Simulation summary

Calculations on the (010) facet of Y<sub>2</sub>ZnSn intermetallic (P2<sub>1</sub>/m) (film 8.4 angstroms in thickness) with r2SCAN+D3(BJ)-ATM yield a density of states within about 0.2 eV of the Fermi energy of 0.866 states/eV per atom. With PBEsol0, we obtain for Hf<sub>3</sub>VO<sub>8</sub> (hafnium vanadium oxide) (C2/m) a calculated ε(lowest unoccupied) − ε(highest occupied) of 3.401 eV and a maximum local spin moment of 0.993 μB. With r2SCAN, we obtain for the (001) surface of Zr4TaN4 (I4/m) (9.2 Å film) an E<sub>vac</sub> − E<sub>F</sub> of 2.95 eV. With SevenNet-l3i5 (machine-learned potential), we obtain for La<sub>2</sub>Ir<sub>2</sub>RuNi intermetallic (C2/m) a polycrystalline shear wave velocity of 1.586 km s⁻¹ and a θ<sub>D</sub> from elastic constants of 201.2 K. Calculations on Hf<sub>6</sub>GaSb<sub>2</sub> (hafnium gallium antimonide) (P-62m) with HISS yield a calculated bandgap energy of 0.00 eV. With r2SCAN, we obtain for a Bi-on-Cu substitution in Sr<sub>2</sub>CuO<sub>3</sub> (strontium copper oxide) (Immm) (sublattice concentration 1/5) a substitutional energy of 1.37 eV. Calculations on the (110) surface of V2NbTa2C5 (I4/mmm) (4.3 Å film) with optB88-vdW yield an E<sub>vac</sub> − E<sub>F</sub> of 3.63 eV. Calculations on a (100)-oriented film of Pd<sub>2</sub>ZnIn<sub>2</sub> intermetallic (~10 Å thick, indexed on the ordered crystal's axes, outermost In replaced by Tl) with HISS+SOC yield a calculated bandgap energy of 0.00 eV. With BEEF-vdW, we obtain for the (11-20) facet of Ag<sub>5</sub>Cu<sub>2</sub> intermetallic (R-3m) (film 7.0 angstroms in thickness) (remark: doubtful) a density of states within about 0.2 eV of the Fermi energy of 0.325 states/eV per atom. With r2SCAN, we obtain for a Ta-on-Sn substitution in NaCl-type SnSe (sublattice concentration 1/16) (remark: doubtful) a substitutional energy of 1.80 eV. Calculations on the (10-10) facet of Rb<sub>2</sub>NaRhCl<sub>6</sub> (rubidium sodium rhodium chloride) (P-3m1) (film 6.0 angstroms in thickness) with HSE06 yield a calculated bandgap energy of 3.66 eV. With r2SCAN+rVV10, we obtain for Si<sub>7</sub>C (100) (I-42m) (film 7.8 angstroms in thickness) a surface energy γ of 2.00 J m⁻². Calculations on a W-on-Nb substitution in Heusler NbRu<sub>2</sub>Al (sublattice concentration 1/8) with PBEsol yield a substitutional energy of 1.07 eV. Calculations on Co<sub>2</sub>AlSi<sub>2</sub> (cobalt aluminum silicide) (P-3m1) with GAM yield a density of states within about 0.4 eV of the Fermi energy of 0.345 states/eV per atom. Calculations on the (010) facet of Ti<sub>2</sub>V<sub>3</sub>Si<sub>4</sub> (titanium vanadium silicide) (P2<sub>1</sub>/c) (film 12.8 angstroms in thickness) with PBEsol yield a calculated bandgap energy of 0.00 eV. With r2SCAN, we obtain for the (11-20) facet of PbSnO<sub>3</sub> (lead tin oxide) (R-3) (film 5.5 angstroms in thickness) an ionization potential (IP) of 6.49 eV. With PBEsol, we obtain for FeRhNi<sub>6</sub> intermetallic (P4/mmm) a density of states within about 0.4 eV of the Fermi energy of 1.284 states/eV per atom, a spin polarization around the Fermi energy of -47.58 % and a maximum local spin moment of 2.893 μB. With r2SCAN, we obtain for a Se-on-Te substitution in Sc<sub>3</sub>PTe (P2<sub>1</sub>/m) (sublattice concentration 1/6) a unit cell dimension a of 6.403 Å, a lattice constant b of 3.905 Å, a unit-cell edge length c of 8.640 Å, an average distance from the dopant site to its 8 nearest neighbors of 2.986 Å and an atomic volume change ΔΩ/Ω<sub>0</sub> of -1.225 %. With HSE06, we obtain for an As-on-N substitution (site 3 of 3) in Mg<sub>2</sub>GaPN<sub>4</sub> (Pmn2<sub>1</sub>) (sublattice concentration 1/16) (remark: doubtful: it includes the strain energy of another functional's geometry) a substitutional energy of 2.71 eV. With HSE06, we obtain for the (010) facet of Co<sub>6</sub>Al<sub>5</sub>Ge (cobalt aluminum germanide) (Cmmm) (film 6.0 angstroms in thickness) a density of states within about 0.2 eV of the Fermi energy of 0.322 states/eV per atom, a spin polarization around the Fermi energy of 6.54 % and a maximum local spin moment of 1.335 μB. With r2SCAN, we obtain for the (110) facet of Y<sub>5</sub>PdIn<sub>4</sub> intermetallic (P4/mmm) (film 5.0 angstroms in thickness) a density of states within about 0.2 eV of the Fermi energy of 0.863 states/eV per atom. Calculations on Ga substituting for Ge in Hf3Ti2Ge3 (P63/mcm) (1 in 12) with HSE06 yield a substitutional energy of 0.64 eV. Calculations on the (110) surface of V5MoMn4 (P4/mmm) (8.1 Å film) with HSE06 yield a calculated bandgap energy of 0.00 eV. With OFR2, we obtain for a neutral Ta vacancy in TaNbWMo intermetallic (F-43m) (32-atom supercell, referenced to the pure elements) (remark: doubtful: it includes the strain energy of another functional's geometry) an energy of formation of 5.05 eV.